Calculated properties

When CoRuSn4 (I422) is calculated with r²SCAN, the density of states at the Fermi level with spin-orbit coupling is 0.31 per eV per atom.

We ran r²SCAN on tetragonal AsLa₂Pt₄Sb₃ (P4̄m2, tetragonal) and found that its real part ε1 of the complex permittivity for 633 nm light is 3.4 and its imaginary part of the dielectric function at 633 nm is 17.

When La2CuPuS5 (Cmc21) is calculated with r²SCAN, the net magnetic moment μ is 0.56 μB per atom.

We ran r²SCAN on tetragonal Ga₂Nb₂Ti (P4/mbm, tetragonal) and found that its atomic volume is 16.6 Å^3/atom.

When orthorhombic LiNaS₄W (Cmcm, orthorhombic) is calculated with r2SCAN+rVV10, the mean atoms-in-molecules (AIM) charge on Na is 0.87 e, the mean atoms-in-molecules (AIM) charge on Li is 0.89 e, the mean atoms-in-molecules (AIM) charge on W is 1.87 e and the mean atoms-in-molecules (AIM) charge on S is -0.91 e.

We ran r2SCAN+rVV10 shifted to the HSE06 gap on monoclinic C₉H₁₅NO₇ (Cc, monoclinic) and found that its energy at which direct absorption first reaches 1 per micrometre is 6.59 eV, its calculated absorption onset relative to the band gap is 0.09 eV, its energy at which direct absorption first reaches 10 per micrometre is 7.47 eV, its α at 589 nm (direct transitions only) is 0.00 per μm and its theoretical maximum power conversion efficiency of a 0.5 μm thick solar cell from direct absorption is 0.0 %.

When triclinic MnO₈P₂Yb (P1̄, triclinic) is calculated with r2SCAN+U, the magnitude of the Yb spin magnetic moment with spin-orbit coupling is 0.84 Bohr magnetons and the magnitude of the Mn spin magnetic moment with spin-orbit coupling is 3.30 Bohr magnetons.

When monoclinic La₄RuS₂Se (P2/m, monoclinic) is calculated with r2SCAN+rVV10, the imaginary dielectric function ε2 (interband only) at 0.5 eV is 25, the imaginary dielectric function ε2 (interband only) at 0.75 eV is 11, the imaginary dielectric function ε2 (interband only) at 1 eV is 6.3, the imaginary dielectric function ε2 (interband only) at 1.25 eV is 5.9, the imaginary dielectric function ε2 (interband only) at 1.5 eV is 7.3 and the imaginary dielectric function ε2 (interband only) at 2 eV is 7.9.

We ran r²SCAN on tetragonal CoFe₂P (I4̄, tetragonal) and found that its formation energy is -0.27 eV/atom.

We ran r2SCAN shifted to the HSE06 gap on CuMg2Ta2O8 (C2/c) and found that its refractive index for 589 nm light polarised parallel to the b-axis is 1.93, its n(589 nm) at 32° from the a axis is 1.94 and its n (λ = 589 nm, E at 33° to c) is 2.01.

When tetragonal Fe₂GaNi₉ (P4/mmm, tetragonal) is calculated with r²SCAN, the σ_abs/V for a small spherical nanoparticle in water at λ = 400–700 nm is 13 μm²/μm³ and the σ_abs/V for a small spherical nanoparticle in water at λ = 700–1350 nm is 3.4 μm²/μm³.

When YSc2Ir9 (R-3m) is calculated with r²SCAN, the Fermi-level density of states is 1.06 per eV per atom.

When tetragonal GaRe₄Ti₅ (P4/mmm, tetragonal) is calculated with r²SCAN, the Vzz(Ga) is -2.73 ×10²¹ V/m², the asymmetry parameter of the electric field gradient at Ga is 0.00, the Ga NQCC (absolute value) is 11.3 MHz and the highest ν_NQR(Ga) is 5.64 MHz.

When rhombohedral GaNi₃Ti₄ (R3̄m, rhombohedral) is calculated with r²SCAN, the fractional change in magnetic moment per fractional change in volume is 1.64 and the K is 154 GPa.

We ran r²SCAN on tetragonal Sn₂TaTi₅ (P4̄m2, tetragonal) and found that its 3d orbital population per Ti atom (occupied states) is 2.9, its centroid of the occupied Ti 3d PDOS (EF = 0) is -1.31 eV, its 5d orbital population per Ta atom (occupied states) is 4.2, its centroid of the occupied Ta 5d PDOS (EF = 0) is -1.59 eV, its 5s orbital population per Sn atom (occupied states) is 1.3 and its centroid of the occupied Sn 5s PDOS (EF = 0) is -8.33 eV.

We ran r²SCAN on tetragonal Pd₄Ti₄Zn (I4/mmm, tetragonal) and found that its σ_abs/V for a small spherical nanoparticle in water at λ = 400–700 nm is 12 μm²/μm³ and its σ_abs/V for a small spherical nanoparticle in water at λ = 700–1350 nm is 5.0 μm²/μm³.